We ran r2SCANh on MgAg2SiTe4 (space group I-42m, tetragonal) and found that its magnetic moment is 0.00 μB/atom.
We ran r2SCAN+rVV10 on SrPt$_{2}$ (space group Fd$\bar{3}$m, No. 227) and found that its magnetic moment is 0.00 μB/atom.
When CdI2-type hafnium(IV) telluride is calculated with r2SCAN+D4, the magnetic moment is 0.00 μB/atom.
We ran r2SCAN meta-GGA on Na$_{2}$Er$_{2}$B$_{2}$TeO$_{10}$ (space group P2$_{1}$/c, No. 14) (remark: 4f moments left out) and found that its magnetic moment is 0.00 μB/atom.